compound & symmetry & case & theory & total spin moment per cell [μ_B] & maximum site-projected spin moment [μ_B] \\
\hline
BaMgF4 & Cmcm & Au substituting for Mg, 1 in 4 & PBEsol+D3(BJ) & 1 & 0.612 \\